HSE06 run on TaNb₂Si₃Ge₃ (C2) finished: formation energy = -0.46 eV/atom
r2SCAN run on Ba₄BiTe₂I (I4/mmm) finished: volume = 45.1 Å³/atom
LDA run on Ni-Ag-In compound Ni₂AgIn₄ (R3̄m) finished: formation energy = -0.02 eV/atom
MACE-MPA-0 (machine-learned potential) run on RuNi8 (I4/mmm) finished: lowest optical phonon at the zone centre (negative if imaginary) = 152.7 cm⁻¹
r2SCAN run on SnCdZn₅O₇ (tin cadmium zinc oxide) (R3m) (remark: doubtful: it includes the strain energy of another functional's geometry) finished: formation energy = -1.43 eV/atom
PET-MAD-S 1.6 (machine-learned potential) run on Cd₃ZnSSe₃ (P3m1) finished: formation energy = -0.77 eV/atom
SevenNet-0 (machine-learned potential) run on ZrNi2Cu (I4/mmm) (remark: without LO-TO splitting) finished: highest zone-center phonon = 222 cm-1
PBEsol run on Co₅Si (cobalt silicide) (Cmmm), no spin finished: volume = 10.0 Å³/atom
PBEsol run on Pt-Pd-Zn compound Pt₅Pd₂Zn (I4/mmm), +2.4% biaxial strain in the (100) plane, other dimensions held finished: density of states within about 0.2 eV of the Fermi level = 1.065 states/eV per atom, energy relative to the unstrained cell = 25.24 meV/atom, mean in-plane stress, positive in tension = 10.83 GPa
LDA run on Ni-Au-Cu-Sn compound Ni₂AuCuSn₄ (P3̄m1) (remark: doubtful: it includes the strain energy of another functional's geometry) finished: formation energy = -0.25 eV/atom
PET-MAD-S 1.6 (machine-learned potential) run on SbInF₆ (R3̄) (remark: without LO-TO splitting) finished: highest zone-center phonon = 531 cm-1
PET-OMat-S (machine-learned potential) run on Cu-Ni-Al compound Cu₄NiAl₅ (P4/mmm) finished: shear modulus (Hill average) = 27.69 GPa, Young's modulus (Hill average) = 77.24 GPa, elastic constant C11 = 144.5 GPa, elastic constant C12 = 121.9 GPa, elastic constant C13 = 121.1 GPa, elastic constant C33 = 118.9 GPa